Compound & System & Method & Remark & Zn 2p BE shift vs. mean Zn BE of the defect-free film [eV] \\
\hline
amorphous InGaZnO4 & Zn atom (neighbours O at 1.89, 2.06, 2.07, 2.07 and 2.31 Å; nearest metal In at 2.98 Å; 3.09 Å from the defect) at interstitial H (charge +1; as a hydroxyl; nearest metals Zn at 2.3 Å, In at 2.5 Å, Zn at 2.6 Å, Ga at 2.6 Å and Zn at 2.8 Å) & r2SCAN ΔSCF & not checked against measurements; a learned potential made the glass; without the cell's charged background, about 0.2 eV higher per unit of positive charge & 0.41 \\